Q: What does r2SCAN give for CuP$_{2}$PdSr (space group I$\bar{4}$m2, No. 119)?
A: The G is 54.6 GPa, the Young's modulus E is 139 GPa, the Poisson ratio is 0.27, the D$_{calc}$ is 6.20 g/cc, the bulk modulus −V(∂P/∂V) is 102 GPa and the A$_{U}$ is 0.25.

Q: What does r2SCAN give for Mn4Au2CN (space group P-3m1)?
A: The atomic volume is 12.8 Å³ per atom.

Task: estimate the r2SCAN result for La$_{2}$O$_{5}$Tc (space group I4/m, No. 87).
Answer: E$_{form}$ -3.01 eV/atom

Q: What does r2SCAN give for Eu$_{2}$Fe$_{2}$LiN$_{3}$ (space group C2/c, No. 15)?
A: The ρλ along the worst axis is 268 ×10⁻¹⁶ Ω m² and the transport spin polarization P$_{t}$ is 100 %.

Task: estimate the r2SCAN+rVV10 result for La6AsP2Se3 (space group C2/m).
Answer: density of electronic states at ε$_{F}$ 0.39 per eV per atom

Task: estimate the r2SCAN result for BCo$_{3}$Sc (space group Pm$\bar{3}$m, No. 221).
Answer: reflectance (λ = 450 nm) 50 %, reflectance (λ = 550 nm) 53 %, reflectance (λ = 633 nm) 55 % and reflectance (λ = 650 nm) 56 %

Q: What does r2SCAN give for MnTe$_{2}$Zr$_{6}$ (space group P$\bar{6}$2m, No. 189)?
A: The small-sphere absorption in water over the 400–700 nm range is 14 μm²/μm³ and the small-sphere absorption in water over the 700–1350 nm range is 4.4 μm²/μm³.

Q: What does r2SCAN give for La2YZnO (space group P4/mmm)?
A: The V$_{zz}$(O) is 0.17 ×10²¹ V/m², the O-site field-gradient asymmetry parameter is 0.00, the O NQCC (absolute value) is 0.104 MHz and the highest O NQR frequency is 0.031 MHz.

Task: estimate the r2SCAN result for Cu$_{2}$F$_{8}$Mg (space group P2$_{1}$/c, No. 14).
Answer: elastic constant C$_{46}$ 3.2 GPa

Task: estimate the HSE06 result for AgCuZrSe3 (space group Cmcm).
Answer: calculated minimum direct band gap 0.90 eV and calculated band-gap energy (incl. SOC) 0.83 eV

Q: What does r2SCAN+U give for Cu$_{4}$O$_{10}$Se$_{3}$ (space group P$\bar{1}$, No. 2)?
A: The NN Se–O separation is 1.67 angstrom and the NN Cu–O separation is 1.92 angstrom.

Task: estimate the r2SCAN result for BiCs$_{3}$F$_{6}$ (space group P2$_{1}$/c, No. 14).
Answer: energy offset between the first and second valence bands 0.00 eV

Task: estimate the r2SCAN result for Ca$_{3}$In$_{2}$O$_{6}$ (space group Pmc2$_{1}$, No. 26).
Answer: electron occupation of the 5s subshell per indium atom 0.6, centroid of the occupied In 5s PDOS (E$_{VBM}$ = 0) -4.60 eV, electron occupation of the 5p subshell per indium atom 0.8, centroid of the occupied In 5p PDOS (E$_{VBM}$ = 0) -2.75 eV, electron occupation of the 2p subshell per oxygen atom 5.2 and centroid of the occupied O 2p PDOS (E$_{VBM}$ = 0) -1.61 eV

Task: estimate the r2SCAN result for AgAuTi$_{4}$ (space group P4/mmm, No. 123).
Answer: ρλ along the worst axis 18.5 ×10⁻¹⁶ Ω m²

Q: What does r2SCAN give for Ga$_{8}$Pd$_{4}$Y (space group I4/mmm, No. 139)?
A: The real part of the relative permittivity at 633 nm is -4.9 and the ε$_{2}$ at 633 nm is 28.

Q: What does r2SCAN give for NbMoAl6 (space group P4/mmm)?
A: The E$_{form}$ is -0.40 eV/atom.